Simulation summary

We ran DFT (r2SCAN) on AlHgInS₄ in I4̄, #82 and found that its crystallographic density Dx is 4.61 g/cc, its energy relative to competing phases is 21 meV per atom and its crystal binding energy relative to isolated atoms is 3.41 eV/atom.
When B₄BiHgPbZr₃ in P3m1, #156 is calculated with DFT (r2SCAN), the calculated bandgap is 0.00 eV.
When Se₂Ta in Pmma, #51 is calculated with r2SCAN+D4, the area-averaged γ of the equilibrium crystal shape (ECS) is 0.28 J m-2, the relative area of the most exposed facet family in the Wulff construction is 51 %, the equilibrium crystal shape (ECS) flatness is 1.62, the elongation of the equilibrium crystal shape is 2.22, the sphericity (Wulff construction) is 0.73 and the formation energy at a particle size of 5 nm is -0.828 eV/atom.
We ran r2SCAN+rVV10 on Ag₈Li₂Mg₅Pb₅S₂₀(121) in I4̄, #82 and found that its surface energy per unit area is 0.60 J m-2.